Simulation summary

amorphous InGaZnO4, Zn atom (with a share of the trapped electrons; neighbours O at 1.99, 2.02, 2.04 and 2.19 Å; nearest metal In at 2.73 Å; 2.15 Å from the defect) at an O vacancy (charge 0; the missing O was bonded to 2 In, 1 Ga and 1 Zn; nearest metals In at 2.1 Å, Zn at 2.2 Å, In at 2.3 Å, Ga at 2.4 Å and Zn at 3.3 Å)
functional: r2SCAN
remark: such values missed their lab check; a learned potential made the glass
⁶⁷Zn quadrupolar coupling constant C_Q: 8.9 MHz
EFG asymmetry parameter η: 0.32

amorphous indium zinc oxide with an atomic In:Zn ratio of 5:1, Zn atom (bonded to 5 O; 2.87 Å from the defect) at an O vacancy holding one H (charge +1; as H on metal; the missing O was bonded to 4 In; nearest metals In at 2.2 Å, In at 2.3 Å, In at 2.5 Å, In at 2.7 Å and Zn at 2.9 Å)
functional: r2SCAN
remark: such values missed their lab check; a learned potential made the glass; the sign means little, as η is near 1
⁶⁷Zn quadrupolar coupling constant C_Q: 24.7 MHz
EFG asymmetry parameter η: 0.95

amorphous gallium zinc oxide with an atomic Ga:Zn ratio of 1:2, Zn atom (bonded to 4 O; 3.08 Å from the defect) at an O vacancy (charge +2; the missing O was bonded to 1 Ga and 3 Zn; nearest metals Ga at 2.1 Å, Zn at 2.2 Å, Zn at 2.4 Å, Zn at 3.1 Å and Zn at 3.1 Å)
functional: HSE06 on r2SCAN geometries
remark: such values missed their lab check; a learned potential made the glass
⁶⁷Zn quadrupolar coupling constant C_Q: -25.4 MHz

amorphous phase of In-Ga-Zn-O with 5:1:3 cation stoichiometry, Zn atom (bonded to 4 O; 2.71 Å from the defect) at an O vacancy (charge 0; the missing O was bonded to 3 In and 1 Zn; nearest metals In at 1.7 Å, In at 1.8 Å, In at 2.7 Å, Zn at 2.7 Å and In at 3.6 Å)
functional: LAK on r2SCAN geometries
remark: such values missed their lab check; a learned potential made the glass
⁶⁷Zn quadrupolar coupling constant C_Q: -29.1 MHz

amorphous indium zinc oxide with an atomic In:Zn ratio of 1:2, Zn atom (bonded to 3 O; 3.36 Å from the defect) at an O vacancy holding one H (charge +1; as H on metal; the missing O was bonded to 1 In and 3 Zn; nearest metals Zn at 1.6 Å, Zn at 2.3 Å, In at 2.3 Å, Zn at 2.9 Å and Zn at 3.6 Å)
functional: r2SCAN
remark: such values missed their lab check; a learned potential made the glass; includes a lasting rearrangement of the glass
⁶⁷Zn quadrupolar coupling constant C_Q: 47.8 MHz
EFG asymmetry parameter η: 0.28

amorphous In-Zn oxide (In:Zn = 1:5), Zn atom (neighbours O at 1.91, 1.96 and 2.00 Å; H at 1.70 Å; nearest metal Zn at 2.84 Å; 1.7 Å from the defect) at an O vacancy holding two H (charge +2; as one H on metal and a hydroxyl; the missing O was bonded to 1 In and 3 Zn; nearest metals Zn at 1.9 Å, Zn at 2.2 Å, In at 2.3 Å, Zn at 2.8 Å and Zn at 3.1 Å)
functional: HSE06 on r2SCAN geometries
remark: such values missed their lab check; a learned potential made the glass; the sign means little, as η is near 1
⁶⁷Zn quadrupolar coupling constant C_Q: 12.4 MHz
EFG asymmetry parameter η: 0.91

amorphous gallium zinc oxide with an atomic Ga:Zn ratio of 1:5, Zn atom (bonded to 4 O at 1.90 to 2.03 Å), defect-free, melt-quenched sample 1
functional: LAK on r2SCAN geometries
remark: such values missed their lab check; a learned potential made the glass
⁶⁷Zn quadrupolar coupling constant C_Q: -25.1 MHz

amorphous phase of In-Ga-Zn-O with 5:1:6 cation stoichiometry, Zn atom (bonded to 4 O at 1.95 to 2.04 Å) (the higher in coupling of 2 such), defect-free, melt-quenched sample 4
functional: r2SCAN
remark: such values missed their lab check; a learned potential made the glass
⁶⁷Zn quadrupolar coupling constant C_Q: 18.4 MHz
EFG asymmetry parameter η: 0.42

amorphous phase of In-Ga-Zn-O with 1:1:4 cation stoichiometry, Zn atom (bonded to 5 O; 4.00 Å from the defect) at an O vacancy holding one H (charge -1; as H on metal; the missing O was bonded to 4 Zn; nearest metals Zn at 1.9 Å, Zn at 2.1 Å, Zn at 2.1 Å, Zn at 2.8 Å and Zn at 3.0 Å)
functional: HSE06 on r2SCAN geometries
remark: such values missed their lab check; a learned potential made the glass; it may ionize in a larger cell; metals trap two of the electrons, and in HSE06 such forms are almost never as stable as charge +1
⁶⁷Zn quadrupolar coupling constant C_Q: -20.0 MHz

amorphous indium zinc oxide with an atomic In:Zn ratio of 1:3, Zn atom (bonded to 5 O at 2.06 to 2.14 Å), defect-free, melt-quenched sample 4
functional: r2SCAN with semicore states
remark: such values missed their lab check; a learned potential made the glass
⁶⁷Zn quadrupolar coupling constant C_Q: 15.0 MHz

amorphous In-Ga-Zn oxide (In:Ga:Zn = 2:1:3), Zn atom (bonded to 5 O; to 4 O without the defect; 2.99 Å from the defect) at an O vacancy holding one H (charge -1; as H on metal; the missing O was bonded to 2 In, 1 Ga and 1 Zn; nearest metals In at 2.1 Å, Zn at 2.1 Å, Ga at 2.1 Å, In at 2.2 Å and Zn at 3.3 Å)
functional: r2SCAN
remark: such values missed their lab check; a learned potential made the glass; metals trap two of the electrons, and in HSE06 such forms are almost never as stable as charge +1; includes a lasting rearrangement of the glass
⁶⁷Zn quadrupolar coupling constant C_Q: -22.6 MHz
EFG asymmetry parameter η: 0.76

amorphous phase of In-Ga-Zn-O with 2:1:2 cation stoichiometry, Zn atom (bonded to 4 O; 2.68 Å from the defect) at interstitial H (charge -1; as a hydroxyl; nearest metals Ga at 2.5 Å, Ga at 2.6 Å, Zn at 2.7 Å, Zn at 2.7 Å and Zn at 3.0 Å)
functional: r2SCAN
remark: such values missed their lab check; a learned potential made the glass; it may ionize in a larger cell; metals trap two of the electrons, and in HSE06 such forms are almost never as stable as charge +1; includes a lasting rearrangement of the glass
⁶⁷Zn quadrupolar coupling constant C_Q: 14.1 MHz
EFG asymmetry parameter η: 0.73

amorphous phase of In-Ga-Zn-O with 1:3:6 cation stoichiometry, Zn atom (bonded to 4 O at 1.91 to 2.05 Å) (the lower in coupling of 2 such), defect-free, melt-quenched sample 4
functional: r2SCAN
remark: such values missed their lab check; a learned potential made the glass
⁶⁷Zn quadrupolar coupling constant C_Q: 12.7 MHz
EFG asymmetry parameter η: 0.75

amorphous In-Ga-Zn oxide (In:Ga:Zn = 10:1:1), Zn atom (bonded to 4 O at 1.93 to 2.01 Å), defect-free, quenched sample 4
functional: r2SCAN
remark: such values missed their lab check; a learned potential made the glass
⁶⁷Zn quadrupolar coupling constant C_Q: 25.8 MHz
EFG asymmetry parameter η: 0.52

amorphous indium zinc oxide with an atomic In:Zn ratio of 1:1, Zn atom (bonded to 4 O at 1.98 to 2.16 Å), defect-free, melt-quenched sample 3
functional: r2SCAN
remark: such values missed their lab check; a learned potential made the glass
⁶⁷Zn quadrupolar coupling constant C_Q: 13.3 MHz
EFG asymmetry parameter η: 0.36

amorphous phase of In-Ga-Zn-O with 2:1:1 cation stoichiometry, Zn atom (bonded to 4 O; 2.85 Å from the defect) at an O vacancy holding one H (charge +1; as H on metal; the missing O was bonded to 1 Ga and 2 Zn; nearest metals Ga at 1.9 Å, Zn at 2.0 Å, Zn at 2.8 Å, Zn at 3.0 Å and Zn at 3.3 Å)
functional: r2SCAN
remark: such values missed their lab check; a learned potential made the glass
⁶⁷Zn quadrupolar coupling constant C_Q: 19.9 MHz
EFG asymmetry parameter η: 0.55

amorphous phase of In-Ga-Zn-O with 1:1:2 cation stoichiometry, Zn atom (bonded to 4 O at 1.94 to 2.05 Å), defect-free, melt-quenched sample 1
functional: LAK on r2SCAN geometries
remark: such values missed their lab check; a learned potential made the glass
⁶⁷Zn quadrupolar coupling constant C_Q: 18.2 MHz

amorphous In-Ga-Zn oxide (In:Ga:Zn = 1:3:2), Zn atom (bonded to 5 O; to 4 O without the defect; 2.61 Å from the defect) at interstitial H (charge -1; as a hydroxyl; nearest metals Ga at 2.4 Å, Zn at 2.6 Å, In at 2.9 Å, Zn at 3.0 Å and Zn at 3.0 Å)
functional: r2SCAN
remark: such values missed their lab check; a learned potential made the glass; metals trap two of the electrons, and in HSE06 such forms are almost never as stable as charge +1; includes a lasting rearrangement of the glass; the sign means little, as η is near 1
⁶⁷Zn quadrupolar coupling constant C_Q: 12.0 MHz
EFG asymmetry parameter η: 0.96

amorphous phase of In-Ga-Zn-O with 3:1:1 cation stoichiometry, Zn atom (bonded to 4 O; 2.85 Å from the defect) at interstitial H (charge +1; as a hydroxyl; nearest metals Ga at 2.4 Å, Zn at 2.7 Å, Zn at 2.8 Å, Zn at 2.9 Å and Ga at 3.0 Å)
functional: r2SCAN
remark: such values missed their lab check; a learned potential made the glass
⁶⁷Zn quadrupolar coupling constant C_Q: 28.4 MHz
EFG asymmetry parameter η: 0.31

amorphous phase of In-Ga-Zn-O with 2:2:1 cation stoichiometry, Zn atom (bonded to 5 O at 1.97 to 2.19 Å), defect-free, melt-quenched sample 6
functional: r2SCAN
remark: such values missed their lab check; a learned potential made the glass
⁶⁷Zn quadrupolar coupling constant C_Q: -9.5 MHz
EFG asymmetry parameter η: 0.83

amorphous phase of In-Ga-Zn-O with 3:1:2 cation stoichiometry, Zn atom (neighbours O at 1.96, 1.96, 1.98 and 2.08 Å; nearest metal In at 2.88 Å; 2.36 Å from the defect) at interstitial H (charge +1; as a hydroxyl; nearest metals Zn at 2.3 Å, Zn at 2.4 Å, In at 2.6 Å, In at 2.6 Å and In at 2.8 Å)
functional: LAK on r2SCAN geometries
remark: such values missed their lab check; a learned potential made the glass
⁶⁷Zn quadrupolar coupling constant C_Q: -20.3 MHz
EFG asymmetry parameter η: 0.68

amorphous phase of In-Ga-Zn-O with 1:2:1 cation stoichiometry, Zn atom (bonded to 5 O at 1.97 to 2.33 Å), defect-free, melt-quenched sample 3
functional: r2SCAN
remark: such values missed their lab check; a learned potential made the glass
⁶⁷Zn quadrupolar coupling constant C_Q: 23.1 MHz
EFG asymmetry parameter η: 0.56

amorphous indium zinc oxide with an atomic In:Zn ratio of 2:1, Zn atom (bonded to 4 O; 3.74 Å from the defect) at an O vacancy (charge 0; the missing O was bonded to 3 In; nearest metals In at 1.6 Å, In at 2.0 Å, In at 2.3 Å, In at 3.6 Å and In at 3.6 Å)
functional: HSE06 on r2SCAN geometries
remark: such values missed their lab check; a learned potential made the glass; it may ionize in a larger cell
⁶⁷Zn quadrupolar coupling constant C_Q: -18.6 MHz

amorphous phase of In-Ga-Zn-O with 4:1:1 cation stoichiometry, Zn atom (bonded to 4 O at 1.92 to 2.04 Å), defect-free, melt-quenched sample 1
functional: r2SCAN with semicore states
remark: such values missed their lab check; a learned potential made the glass
⁶⁷Zn quadrupolar coupling constant C_Q: -18.0 MHz